Ba2AuCuAs2 in P-6m2, at 6 GPa / DFT-LDA / DOS within ~0.2 eV of EF: 0.108 states/eV per atom
CuCNTe in P63mc, No. 186 / LAK / calculated E_gap: 1.54 eV
MoTlF6 in Fm-3m, No. 225 / LAK / net magnetization: 0.12 Bohr magnetons per atom
K3Ag3SbAs in R3m, No. 160, under 6 GPa pressure / r²SCAN / median optical transition energy: 2.974 eV